DFT results

- monoclinic lanthanum oxyorthosilicate, n-type carriers: r2SCAN with spin–orbit coupling thermoelectric power (TEP) at 600 K with doping of 1e+18 per cubic centimetre -743 μV/K, thermoelectric power (TEP) at 600 K with doping of 1e+19 per cubic centimetre -545 μV/K, thermoelectric power (TEP) at 600 K with doping of 1e+20 per cubic centimetre -350 μV/K, thermoelectric power (TEP) at 600 K with doping of 1e+21 per cubic centimetre -168 μV/K
- chalcopyrite InAlAs2 (I-42d), holes: r2SCAN with spin–orbit coupling thermoelectric power (TEP) at 600 K with doping of 1e+18 per cubic centimetre 589 μV/K, thermoelectric power (TEP) at 600 K with doping of 1e+19 per cubic centimetre 393 μV/K, thermoelectric power (TEP) at 600 K with doping of 1e+20 per cubic centimetre 212 μV/K, thermoelectric power (TEP) at 600 K with doping of 1e+21 per cubic centimetre 90 μV/K
- ClMoO4Tb (#12), n-type carriers: r2SCAN with spin–orbit coupling thermoelectric power (TEP) at 600 K with doping of 1e+18 per cubic centimetre -632 μV/K, thermoelectric power (TEP) at 600 K with doping of 1e+19 per cubic centimetre -434 μV/K, thermoelectric power (TEP) at 600 K with doping of 1e+20 per cubic centimetre -241 μV/K, thermoelectric power (TEP) at 600 K with doping of 1e+21 per cubic centimetre -81 μV/K
- AlGeTe (#166), n-type carriers: HSE06 with spin–orbit coupling thermoelectric power (TEP) at 600 K with doping of 1e+18 per cubic centimetre -488 μV/K, thermoelectric power (TEP) at 600 K with doping of 1e+19 per cubic centimetre -310 μV/K, thermoelectric power (TEP) at 600 K with doping of 1e+20 per cubic centimetre -175 μV/K, thermoelectric power (TEP) at 600 K with doping of 1e+21 per cubic centimetre -71 μV/K
- K3O10S2V (#4), n-type carriers: HSE06 with spin–orbit coupling (remark: The electrons are so heavy that they may hop rather than move in bands, which the calculation assumes) thermoelectric power (TEP) at 600 K with doping of 1e+18 per cubic centimetre -840 μV/K, thermoelectric power (TEP) at 600 K with doping of 1e+19 per cubic centimetre -641 μV/K, thermoelectric power (TEP) at 600 K with doping of 1e+20 per cubic centimetre -443 μV/K, thermoelectric power (TEP) at 600 K with doping of 1e+21 per cubic centimetre -245 μV/K
- hexagonal dysprosium trihydride, n-type carriers: r2SCAN with spin–orbit coupling (remark: The undoped crystal's own electrons and holes change the coefficient by 10 μV/K or more up to 10¹⁹ per cm³ at 300 K, up to 10²⁰ at 600 K and up to 10²⁰ at 900 K, and the second set's often at heavier doping and lower temperature too. Those values, of which some even have their sign reversed, hang on the gap, and on giving electrons and holes the same relaxation time. r2SCAN can close a real gap. In the DFT code and without spin-orbit coupling, HSE06 gives these bands a gap of 0.22 eV) thermoelectric power (TEP) at 600 K with doping of 1e+18 per cubic centimetre 9 μV/K, thermoelectric power (TEP) at 600 K with doping of 1e+19 per cubic centimetre -23 μV/K, thermoelectric power (TEP) at 600 K with doping of 1e+20 per cubic centimetre -101 μV/K
- F2KNO (#62), hole transport: r2SCAN with spin–orbit coupling (remark: The holes are so heavy that they may hop rather than move in bands, which the calculation assumes) thermoelectric power (TEP) at 600 K with doping of 1e+18 per cubic centimetre 899 μV/K, thermoelectric power (TEP) at 600 K with doping of 1e+19 per cubic centimetre 701 μV/K, thermoelectric power (TEP) at 600 K with doping of 1e+20 per cubic centimetre 502 μV/K, thermoelectric power (TEP) at 600 K with doping of 1e+21 per cubic centimetre 302 μV/K
- barium titanate (#38), n-type carriers: r2SCAN with spin–orbit coupling thermoelectric power (TEP) at 600 K with doping of 1e+18 per cubic centimetre -677 μV/K, thermoelectric power (TEP) at 600 K with doping of 1e+19 per cubic centimetre -481 μV/K, thermoelectric power (TEP) at 600 K with doping of 1e+20 per cubic centimetre -298 μV/K, thermoelectric power (TEP) at 600 K with doping of 1e+21 per cubic centimetre -161 μV/K
- yttrium nitrate (#14), n-type carriers: r2SCAN with spin–orbit coupling thermoelectric power (TEP) at 600 K with doping of 1e+18 per cubic centimetre -699 μV/K, thermoelectric power (TEP) at 600 K with doping of 1e+19 per cubic centimetre -500 μV/K, thermoelectric power (TEP) at 600 K with doping of 1e+20 per cubic centimetre -303 μV/K, thermoelectric power (TEP) at 600 K with doping of 1e+21 per cubic centimetre -113 μV/K
- Ag2HgGeTe2S2 (C2), holes: r2SCAN with spin–orbit coupling (remark: The undoped crystal's own electrons and holes change the coefficient by 10 μV/K or more up to 10¹⁹ per cm³ at 600 K and up to 10²⁰ at 900 K, and the second set's often at heavier doping and lower temperature too. Those values, of which some even have their sign reversed, hang on the gap, and on giving electrons and holes the same relaxation time. r2SCAN usually makes a gap too narrow. HSE06 gives these bands a gap of 0.75 eV) thermoelectric power (TEP) at 600 K with doping of 1e+18 per cubic centimetre 5 μV/K, thermoelectric power (TEP) at 600 K with doping of 1e+19 per cubic centimetre 417 μV/K, thermoelectric power (TEP) at 600 K with doping of 1e+20 per cubic centimetre 271 μV/K, thermoelectric power (TEP) at 600 K with doping of 1e+21 per cubic centimetre 122 μV/K
- Al2Ca2MgO12Si3 (#1), hole transport: HSE06 with spin–orbit coupling (remark: The holes are so heavy that they may hop rather than move in bands, which the calculation assumes) thermoelectric power (TEP) at 600 K with doping of 1e+18 per cubic centimetre 842 μV/K, thermoelectric power (TEP) at 600 K with doping of 1e+19 per cubic centimetre 644 μV/K, thermoelectric power (TEP) at 600 K with doping of 1e+20 per cubic centimetre 446 μV/K, thermoelectric power (TEP) at 600 K with doping of 1e+21 per cubic centimetre 245 μV/K
- LaScSe6Y2 (#146), n-type carriers: HSE06 with spin–orbit coupling thermoelectric power (TEP) at 600 K with doping of 1e+18 per cubic centimetre -752 μV/K, thermoelectric power (TEP) at 600 K with doping of 1e+19 per cubic centimetre -554 μV/K, thermoelectric power (TEP) at 600 K with doping of 1e+20 per cubic centimetre -356 μV/K, thermoelectric power (TEP) at 600 K with doping of 1e+21 per cubic centimetre -167 μV/K